Computed values

PBEsol gives Ni2AuAg [Fm-3m] (on the lattice of Ni2AuSn) (remark: without LO-TO splitting) a top optical phonon of 195 cm-1.
PBEsol gives In2Ga3As4Sb [R3m] (remark: without LO-TO splitting) a top optical phonon of 251 cm-1.
EAM (force field) gives PdAg5 [Cmmm] (+1.6% biaxial strain in the (100) plane) (remark: without LO-TO splitting) a top optical phonon of 177 cm-1.
r2SCAN gives CsRbHOBr [P1] (on the lattice of CsRbHOCl) (remark: without LO-TO splitting) a top optical phonon of 3775 cm-1.
r2SCAN gives TiPdPb [F-43m] (remark: without LO-TO splitting) a top optical phonon of 200 cm-1.
MACE-MPA-0 (machine-learned potential) predicts that TiAg5 [P4/mmm] (on the lattice of HfAg5) (remark: without LO-TO splitting) has a top optical phonon of 184 cm-1.
PBEsol gives Cs2MgH4 [I4/mmm] (remark: without LO-TO splitting) a top optical phonon of 1029 cm-1.
PBEsol gives Mn2FeRu [Pmm2] (at 4 GPa) (remark: without LO-TO splitting) a top optical phonon of 292 cm-1.
PET-MAD-S 1.6 (machine-learned potential) predicts that GaAl3BAs5 [R3m] (+1.5% biaxial strain in the (0001) plane) (remark: without LO-TO splitting) has a top optical phonon of 616 cm-1.
MACE-MPA-0 (machine-learned potential) predicts that HfTiW6 [Cmmm] (remark: without LO-TO splitting) has a top optical phonon of 267 cm-1.
PBEsol gives BaPt2Cd2 [I4/mmm] (at 3 GPa) (remark: without LO-TO splitting) a top optical phonon of 163 cm-1.
PBEsol gives AuPt2Zn [I-4m2] (-1% biaxial strain in the (001) plane) (remark: without LO-TO splitting) a top optical phonon of 181 cm-1.